DFT results

Within DFT (r2SCAN), Re on C's site in Si2CN4 (Aea2) (remark: the spin is unsure) is found to have a unpaired electrons (charge -3) of 0.0, a local moment on the Re atom (charge +2, in its PAW sphere) of 0.78 μB, a local moment on the Re atom (charge 0, in its PAW sphere) of 0.52 μB and a local moment on the Re atom (charge -2, in its PAW sphere) of 0.57 μB.
Within r²SCAN+rVV10, the reaction SiH2Cl2 → SiH2Cl* + Cl* (dissociative adsorption) on bare Ni(111) (0.83 nm² cell) is found to have a zero-point correction to the reaction energy (from the separated reactants to the product) of -0.04 eV.
The band of the Mo-O stretch of O bonded to Mo and Ru (one mode per cell) at the reacting site after the step MoO2Cl* → MoO2* + Cl* (earlier: MoO2Cl2 dissociates at its bond to Cl) on Ru(0001) (clean) (in-plane cell area of 1.0 nm²) was studied in rev-vdW-DF2 (remark: not checked against measurements; the product may have lower forms), where its infrared intensity (per cell, field normal to the surface) equals 0.1 km/mol.
A Ru atom occupying a Zr lattice site in monoclinic zirconia (charge 0, spin 1, about C1 symmetry, nucleus: Zr with 7 O at 2.06 to 2.30 Å, 3.34 Å from the atom with the most spin) was studied in r²SCAN on HSE06 geometries (remark: not checked against measurements), where its quadrupole coupling eQVzz/h of ⁹¹Zr equals -26.1 MHz.
RuCl2(CO)3 + Al → RuCl(CO)3 + AlCl (all species adsorbed on Al/Ru-terminated RuAl(110)) was studied in optB88-vdW//rev-vdW-DF2 (remark: the same calculation in rev-vdW-DF2 missed its lab check), where its activation barrier from the separately adsorbed reactants equals 0.38 eV.
An O atom (neighbours Ga at 1.83 Å (which has 4 O), Ga at 1.90 Å (4 O), In at 2.13 Å (6 O)) in non-crystalline In-Ga oxide of metal composition In:Ga = 1:1 (defect-free quenched configuration #6) was studied in DFT (r2SCAN) (remark: not checked against measurements; a learned potential made the glass), where its initial-state O 1s binding-energy shift (relative to its element's mean in the defect-free film) equals 0.05 eV.
Within r²SCAN with half a core hole, an O atom (neighbours Ga at 1.81 Å (which has 4 O), In at 2.09 Å (6 O), In at 2.13 Å (5 O)) in non-crystalline In-Ga oxide of metal composition In:Ga = 3:1 (pristine, quenched model 6, 1 eV broadening, energies calibrated against the measured ZnO peak) (remark: not checked against measurements; a learned potential made the glass) is found to have a peak cross-section of the O K-edge absorption (1st of 5 peaks) of 1.18 Mb, a peak cross-section of the O K-edge absorption (2nd of 5 peaks) of 0.88 Mb, a peak cross-section of the O K-edge absorption (3rd of 5 peaks) of 0.99 Mb, a peak cross-section of the O K-edge absorption (4th of 5 peaks) of 0.64 Mb and a peak cross-section of the O K-edge absorption (5th of 5 peaks) of 0.54 Mb.
Within hybrid DFT (HSE06), a substitutional Au impurity paired with an interstitial vanadium atom in diamond cubic silicon (total spin moment of 2 μB in the +2 charge state and 1 μB in the +1 charge state) (remark: may be a broken-symmetry spin state) is found to have a mass-weighted displacement ΔQ between the charge states (+2/+1) of 1.30 amu^½ Å and a largest displacement of an atom between the charge states (+2/+1) of 0.09 Å.
An O atom (bonded to 1 In and 3 Zn at 1.95 to 2.12 Å) in amorphous InGaZnO4 (cooled at 3 K/ps) (defect-free, quenched sample 6) was studied in LAK on r²SCAN geometries (remark: such values missed their lab check; a learned potential made the glass), where its quadrupole coupling C_Q of ¹⁷O equals 1.71 MHz.
the reaction AlH(acac)* → Al(acac)* + H* on Al/Cu-terminated θ-CuAl2(101) (acac: acetylacetonate) was studied in RPBE//rev-vdW-DF2 (remark: this method puts whole depositions too far uphill), where its reaction energy (each species adsorbed separately) equals 0.11 eV.
Within ωB97X-D3(BJ), the gas-phase protonolysis TS for TaH2(CH3)Cl2 + H2 → TaH3Cl2 + CH4 (on the singlet surface) is found to have a magnitude of the imaginary frequency of 996 cm-1, a Ta-H distance (additional bond between the two reactants) of 1.86 Å, a Ta-H Mayer bond order (additional bond between the two reactants) of 0.33 and a total Hirshfeld charge on the first reactant's atoms of -0.03 e.
An In atom (bonded to 5 O at 2.06 to 2.19 Å) in amorphous In-Ga-Zn oxide (In:Ga:Zn = 10:1:1) (defect-free, quenched sample 6) was studied in LAK on r²SCAN geometries (remark: such values missed their lab check, which had only other elements; a learned potential made the glass; the sign means little, as η is near 1), where its quadrupole coupling C_Q of ¹¹⁵In equals 128 MHz.
the P-4m2 phase of Si3Ge with zinc substituted for 6.25% of its germanium atoms (7.5×10²⁰ dopants per cm³) (ordered alloy, periodic dopants in charge state q = 0, undoped lattice parameters from r2SCAN, w/o SOC) was studied in DFT (r2SCAN) (remark: not checked against measurements), where its shift on doping of the lowest level into which the valence band edge splits equals -0.710 eV, its spectral weight of the lowest level into which the valence band edge splits equals 13 %, its shift on doping of the second-lowest level into which the valence band edge splits equals 0.253 eV and its spectral weight of the second-lowest level into which the valence band edge splits equals 85 %.
interstitial hydrogen in amorphous indium niobium oxide (In:Nb = 5:1) (in charge state -1, bonded as H–O(In)3 with O–In distances 2.15, 2.28, 2.36 Å, next O 1.75 Å from H) was studied in DFT (r2SCAN) (remark: a learned potential made the glass; this method's wavenumbers just missed their lab check), where its harmonic O-H stretch wavenumber equals 3392 cm-1, its O-H bond length equals 0.981 Å and its Bader charge of H equals 0.62 e.
The band of the Hf-Cl stretch of Cl bonded to Hf (one mode per cell) at the reacting site after the step HfCl4 → HfCl3* + Cl* on Rh(111) (clean) (in-plane cell area of 1.0 nm²) was studied in r²SCAN+rVV10 (remark: noisy force constants; the product may have lower forms), where its Cartesian force constant between the bond's two atoms (along the bond) equals 13.5 eV/Å².
a •N≡Ga3 dangling bond with an added H, near the interface of Si3N4 on polar-face GaN (1.1 Å inside GaN from interface 2, Si3N4/GaN on the (000-1) N face) was studied in DFT (r2SCAN) (remark: one site in one model; a lower structure may be missing; not checked against measurements), where its passivation reaction energy (negative if exothermic) exchanging atoms with H2 molecules (Fermi level at mid-gap of GaN) equals -2.18 eV.